Simulation summary

At the r2SCAN+rVV10 level, W3MoTe6Se2 (space group P-6m2) shows a hole effective mass in the ab plane of 0.50 m_e and a hole effective mass along [001] of 23 m_e.
At the r2SCAN+rVV10 level, TiUBa2Te7 (space group Pnma, No. 62) shows a Ba 5d partial density of states at the Fermi level per eV per Ba atom of 0.059, a U 6d partial density of states at the Fermi level per eV per U atom of 0.088, a U 5f partial density of states at the Fermi level per eV per U atom of 0.90, a Ti 3d partial density of states at the Fermi level per eV per Ti atom of 0.83, a Te 5s partial density of states at the Fermi level per eV per Te atom of 0.008 and a Te 5p partial density of states at the Fermi level per eV per Te atom of 0.17.
At the r2SCAN meta-GGA level, PdLaCaGe2 (space group C2/m, No. 12) shows a DOS at the Fermi level of 0.47 per eV per atom.
At the r2SCAN meta-GGA level, Ti4InC2Bi (space group P-6m2, No. 187) (remark: metallic, and in good metals electrons carry most of the heat) shows a Pugh's ratio B/G of 1.58, a speed of sound (longitudinal) of 5.75 km/s, a transverse sound velocity of 3.36 km/s, an average elastic wave velocity vm of 3.73 km/s, a Debye temperature θD of 446 K and a minimum lattice thermal conductivity of 1.1 W m-1 K-1.
At the r2SCAN meta-GGA level, Ga4IrCa (space group Pmma, No. 51) shows a L* value of 80, a CIE 1976 a* coordinate of 0.00, a b* of -3 and a C* of 3.
At the r2SCAN meta-GGA level, RhNiB (space group C2/m, No. 12) shows a single-crystal elastic constant C11 of 304 GPa, a single-crystal elastic constant C12 of 242 GPa, a single-crystal elastic constant C13 of 198 GPa, a single-crystal elastic constant C22 of 329 GPa, a single-crystal elastic constant C23 of 255 GPa and a single-crystal elastic constant C33 of 323 GPa.
At the r2SCAN meta-GGA level, Ga5AuTi6 (space group Immm, No. 71) shows a single-crystal elastic constant C44 of 105 GPa, a single-crystal elastic constant C55 of 77.8 GPa and a single-crystal elastic constant C66 of 106 GPa.
According to r2SCAN+rVV10, C16H24B2P2 (space group P-1, No. 2) has an average Bader volume of C of 11.3 Å³, an average Bader volume of H of 7.9 Å³, an average Bader volume of B of 4.0 Å³ and an average Bader volume of P of 10.5 Å³.